Computed values

1. (001)-oriented La$_{5}$SbTe$_{4}$ surface [I4/mmm]: r²SCAN (remark: on the second side of (001), next to La) E$_{a}$(H$_{2}$* dissociation, r2SCAN) 1.01 eV, E$_{a}$(H$_{2}$(g) dissociative adsorption, r2SCAN) 0.874 eV, adsorption energy ΔE$_{ads}$ of H$_{2}$ dissociated into neighboring fragments, calculated with r2SCAN -0.07 eV, r²SCAN transition state energy for dissociative chemisorption of H$_{2}$ 0.87 eV
2. (101)-oriented Pu$_{2}$Al$_{3}$Si$_{4}$ surface [Cmce]: r²SCAN (remark: on (101), next to Al and Pu) E$_{a}$(H$_{2}$* dissociation, r2SCAN) 0.18 eV, E$_{a}$(H$_{2}$(g) dissociative adsorption, r2SCAN) 0.029 eV, adsorption energy ΔE$_{ads}$ of H$_{2}$ dissociated into neighboring fragments, calculated with r2SCAN -0.33 eV, r²SCAN transition state energy for dissociative chemisorption of H$_{2}$ 0.03 eV
3. (110)-oriented chalcopyrite lithium indium disulfide surface: r²SCAN (remark: on (110), next to In and S) E$_{a}$(H$_{2}$* dissociation, r2SCAN) 0.92 eV, E$_{a}$(H$_{2}$(g) dissociative adsorption, r2SCAN) 0.82 eV, adsorption energy ΔE$_{ads}$ of H$_{2}$ dissociated into neighboring fragments, calculated with r2SCAN -0.32 eV, r²SCAN transition state energy for dissociative chemisorption of H$_{2}$ 0.82 eV
4. Mg3Ni2Ga [Fd-3m], (110) surface: r²SCAN (remark: on the Mg2Ni side of (110), next to Ni) E$_{a}$(H$_{2}$* dissociation, r2SCAN) 0.17 eV
5. (11$\bar{2}$0)-oriented CuPt-ordered Ga$_{0.5}$Al$_{0.5}$As surface [R3m]: r²SCAN (remark: on (11−20), next to Al and As) E$_{a}$(H$_{2}$* dissociation, r2SCAN) 0.81 eV, E$_{a}$(H$_{2}$(g) dissociative adsorption, r2SCAN) 0.75 eV, adsorption energy ΔE$_{ads}$ of H$_{2}$ dissociated into neighboring fragments, calculated with r2SCAN -0.24 eV, r²SCAN transition state energy for dissociative chemisorption of H$_{2}$ 0.75 eV
6. (100)-oriented antiperovskite Ni$_{3}$ZnN surface: r²SCAN (remark: on the NiZn side of (100), next to Ni) E$_{a}$(H$_{2}$* dissociation, r2SCAN) 0.18 eV, adsorption energy ΔE$_{ads}$ of H$_{2}$ dissociated into neighboring fragments, calculated with r2SCAN -0.67 eV, r²SCAN transition state energy for dissociative chemisorption of H$_{2}$ -0.60 eV
7. (310)-oriented La$_{5}$InSe$_{4}$ surface [I4/m]: r²SCAN (remark: on (310), next to In and La) E$_{a}$(H$_{2}$* dissociation, r2SCAN) 0.69 eV, E$_{a}$(H$_{2}$(g) dissociative adsorption, r2SCAN) 0.506 eV, adsorption energy ΔE$_{ads}$ of H$_{2}$ dissociated into neighboring fragments, calculated with r2SCAN -0.23 eV, r²SCAN transition state energy for dissociative chemisorption of H$_{2}$ 0.51 eV
8. (011)-oriented SrMo$_{5}$O$_{8}$ surface [P2$_{1}$/c]: r²SCAN (remark: on (011), nearest to O) E$_{a}$(H$_{2}$* dissociation, r2SCAN) 0.17 eV, E$_{a}$(H$_{2}$(g) dissociative adsorption, r2SCAN) 0.009 eV, r²SCAN transition state energy for dissociative chemisorption of H$_{2}$ 0.01 eV